{"formula": "SrLa", "sg": "P-3m1", "xc": "DFT (PBEsol)", "resistivity times mean free path, ρλ (in the basal plane) [10⁻¹⁶ Ω m²]": 26.82, "resistivity times mean free path, ρλ (along c) [10⁻¹⁶ Ω m²]": 28.27, "Poisson's ratio (Hill average)": 0.293, "longitudinal speed of sound in a polycrystal [km/s]": 2.696, "transverse speed of sound in a polycrystal [km/s]": 1.460, "elastic Debye temperature [K]": 139.3}
{"formula": "Ba2AlAu", "sg": "P3m1, #156", "case": "constrained to the Ba2MgAu lattice", "xc": "r2SCAN meta-GGA", "resistivity times mean free path, ρλ (in the basal plane) [10⁻¹⁶ Ω m²]": 26.00, "resistivity times mean free path, ρλ (along c) [10⁻¹⁶ Ω m²]": 28.77}